Simulation summary

According to r2SCAN meta-GGA, LaNiSn3 (Cmmm) has a states at the Fermi level per eV per atom of its element (La 5d) of 0.52, a states at the Fermi level per eV per atom of its element (La 4f) of 0.065, a states at the Fermi level per eV per atom of its element (Ni 3d) of 0.35, a states at the Fermi level per eV per atom of its element (Sn 5s) of 0.022 and a states at the Fermi level per eV per atom of its element (Sn 5p) of 0.17.

At the r2SCAN meta-GGA level, tetragonal CaIrGeSi₂ (No. 107) shows a states at the Fermi level per eV per atom of its element (Ca 3d) of 0.22, a states at the Fermi level per eV per atom of its element (Ir 5d) of 0.36, a states at the Fermi level per eV per atom of its element (Ge 4s) of 0.029, a states at the Fermi level per eV per atom of its element (Ge 4p) of 0.30 and a states at the Fermi level per eV per atom of its element (Si 3p) of 0.25.

According to r2SCAN meta-GGA, La3YCo2 (C2/m) has a states at the Fermi level per eV per atom of its element (La 5d) of 0.96, a states at the Fermi level per eV per atom of its element (La 4f) of 0.089, a states at the Fermi level per eV per atom of its element (Y 4d) of 0.88 and a states at the Fermi level per eV per atom of its element (Co 3d) of 0.30.

According to r2SCAN meta-GGA, tetragonal YIr₂Ga₂ (No. 139) has a states at the Fermi level per eV per atom of its element (Y 4d) of 0.55, a states at the Fermi level per eV per atom of its element (Ir 5d) of 0.69, a states at the Fermi level per eV per atom of its element (Ga 4s) of 0.048 and a states at the Fermi level per eV per atom of its element (Ga 4p) of 0.36.